Computed values

crystal, method, remark, hopping rate per path in the easiest direction at 25 °C [s⁻¹], hopping rate per path in the easiest direction at 100 °C [s⁻¹], hopping rate per path in the easiest direction at 250 °C [s⁻¹], hopping rate per path in the easiest direction at 400 °C [s⁻¹]
a single Mo adatom on one layer of pseudomorphic Mo on W(110), transition-state theory on RPBE with r²SCAN+rVV10's prefactor, not checked against measurements; the added element's arrangement is assumed, 140, 15000, 3.2e+06, 6.2e+07